DFT results

According to r2SCAN+U with independent particles and HSE06's gap, Fe<sub>9</sub>O<sub>10</sub> (P-1, #2) (gap: HSE06, wavelength: 496, thickness: 200) has an absorption coefficient at 496 nm of 3.85 per μm, a limiting solar efficiency of a film 200 nm thick of 21.2 % and an electronic permittivity by independent particles of 5.32.